First-principles data

compound, symmetry, system, theory, remark, result
ZrPtGe(11-20), No. 186, 8.6 Å film, r2SCAN, -, density of states within about 0.2 eV of the Fermi energy 0.449 states/eV per atom
Cu2PS4, No. 121, -, PBEsol, -, density of states within about 0.2 eV of the Fermi energy 0.858 states/eV per atom; Hill-averaged shear modulus GH 16.41 GPa; polycrystalline Young's modulus (Hill) 44.10 GPa; elastic constant C11 55.95 GPa; elastic constant C12 33.42 GPa; elastic constant C13 49.43 GPa
TiAg4, I4/m, "(100) surface, 9.6 Å film", PBEsol, -, density of states within about 0.2 eV of the Fermi energy 0.760 states/eV per atom
RuRh4Pt4, I4/mmm, "(100) surface, 16.3 Å film", HSE06, -, density of states within about 0.2 eV of the Fermi energy 0.936 states/eV per atom
YPd2Ge2(100), No. 139, 8.4 Å film, r2SCAN+SOC, -, density of states within about 0.2 eV of the Fermi energy 0.550 states/eV per atom
hcp Au, P63/mmc, "(11-20) surface, 8.6 Å film", PBEsol, doubtful, density of states within about 0.2 eV of the Fermi energy 0.212 states/eV per atom
HfTa2MoC4, No. 12, -, r2SCAN+SOC, -, density of states within about 0.2 eV of the Fermi energy 0.372 states/eV per atom
Mn3Au4, I4/mmm, "(110) surface, 11.7 Å film", AM05, not the ground state, density of states within about 0.2 eV of the Fermi energy 0.619 states/eV per atom; spin polarisation near the Fermi level -44.87 %; largest atomic spin magnetic moment 4.156 μB
CaNiGa4(001), No. 51, 13.6 Å film, BEEF-vdW, -, density of states within about 0.2 eV of the Fermi energy 0.333 states/eV per atom
Ti2CuAl4, No. 160, -, HSE06, -, density of states within about 0.2 eV of the Fermi energy 0.579 states/eV per atom
Sr2Ca(110), No. 139, 11.6 Å film, r2SCAN+D4, -, density of states within about 0.2 eV of the Fermi energy 1.244 states/eV per atom
MgGaAs(001), No. 5, 7.5 Å film, r2SCAN, -, density of states within about 0.2 eV of the Fermi energy 0.049 states/eV per atom
BiTeSe4, No. 10, "nanosheet, 2 layers", mTASK, -, density of states within about 0.2 eV of the Fermi energy 0.392 states/eV per atom
Ba2PtPdGa6, No. 166, -, r2SCAN+SOC, -, density of states within about 0.2 eV of the Fermi energy 0.232 states/eV per atom
ZnNbF6(11-20), No. 149, 10.0 Å film, r2SCAN, -, density of states within about 0.2 eV of the Fermi energy 0.977 states/eV per atom
TiCu3O4, No. 8, -, PBEsol, -, density of states within about 0.2 eV of the Fermi energy 0.511 states/eV per atom